formula, space group, case, method, remark, DOS within ~0.4 eV of EF [states/eV per atom]
AgAl4, I4/mmm, "Pd substituting for Ag, 1 in 5", GGA-PBEsol, doubtful, 0.326
tetragonal Al2GaLa5, I4/mcm, -, r²SCAN, -, 0.969